Simulation summary

Formula & System & Functional & Remark & Minimum log10 ratio of the uptake rate on W(110) to that on SiO$_2$ at 250 °C & Minimum log10 ratio of the uptake rate on W(110) to that on SiO$_2$ at 400 °C & Minimum log10 ratio of the uptake rate on W(110) to that on SiO$_2$ at 550 °C & Upper limit of log10 of the uptake rate on W(110) over that on SiO$_2$ at 250 °C & Upper limit of log10 of the uptake rate on W(110) over that on SiO$_2$ at 400 °C & Upper limit of log10 of the uptake rate on W(110) over that on SiO$_2$ at 550 °C \\
\hline
W(110) (clean) vs. a-SiO$_2$ (4.1 OH nm⁻²) & initial uptake of WCl5 after the inhibitor acetylacetone (enol) (100 Pa; a full layer wherever it stays), precursor gas at 10 Pa & transition-state theory on rev-vdW-DF2//r²SCAN+rVV10 (no better than guessing on published processes) & this method missed its lab check on sticking probabilities; first steps on ideal surfaces, not a film's selectivity; one patch of a glass that a learned potential made; the limits are for a further step that takes 1 s or no time; the slab has a lower form; this approach missed its lab check on selectivity; uptake on W(110) is rough & -11.1 & -11.7 & -12.0 & -8.5 & -6.6 & -5.4 \\